RPBE predicts that ZrN (Fm-3m) (in hydrostatic tension) (remark: not checked against measurements; in r2SCAN an instability sets in before the peak) has a theoretical strength in hydrostatic tension at the first true-stress peak of 39.2 GPa and a mean linear engineering strain at peak stress of 16 %.
DD-PBE0 on HSE06 geometries gives an Al_Hf-Ta_Hf pair in HfZrO4 (Pc, monoclinic) (polar orthorhombic phase, Hf and Zr in alternate (001) planes, charge -1, spin 1/2, about C1 symmetry) a total net spin on aluminum atoms of 0.00 electrons, a total net spin on hafnium atoms of 0.02 electrons, a total net spin on oxygen atoms of 0.23 electrons, a total net spin on tantalum atoms of 0.68 electrons and a total net spin on zirconium atoms of 0.08 electrons.
HSE06 (partly with r²SCAN force constants) + T-matrix gives O_C in C (Fd-3m, cubic) (charge -1, 1 unpaired electron) (remark: not checked against measurements; leaves out scattering by the defect's spin or reorientation; rough, as its spin state depends on the k-points) a f_res,min from the phonon scattering phase shifts, sharp or broad resonance of 9.8 THz.
DD-RSH-CAM gives Ru_C in Si2CN4 (Aea2, orthorhombic) (remark: a further charge may be stable; the carriers may be the host's own; a charge may not be stable) a most positive stable charge of 2 e and a minimum stable charge q_min of -4 e.